{"compound": "adlayer of CH3O on aluminum-terminated ZrAl3(110) with the D0₂₃ structure", "system": "simulation cell of 1.47 nm² in the surface plane", "method": "r2SCAN+rVV10//rev-vdW-DF2", "remark": "not checked against measurements", "mean energy of formation per adspecies at a surface density of 0.7 nm⁻², relative to CH4(g), H2O(g) and H2(g) [eV]": -0.65, "mean energy of formation per adspecies at a surface density of 2.7 nm⁻², relative to CH4(g), H2O(g) and H2(g) [eV]": -0.58, "mean energy of formation per adspecies at a surface density of 4.1 nm⁻², relative to CH4(g), H2O(g) and H2(g) [eV]": -0.46, "mean energy of formation per adspecies at a surface density of 5.4 nm⁻², relative to CH4(g), H2O(g) and H2(g) [eV]": -0.36}
{"compound": "MeCp adlayer on the Rh(100) surface", "system": "simulation cell of 1.16 nm² in the surface plane", "method": "optB88-vdW//rev-vdW-DF2", "remark": "not checked against measurements; a forced packing, past saturation", "average formation energy per adsorbed species at 4.3 per square nanometre, relative to CH4 and H2 in the gas phase [eV]": 5.19}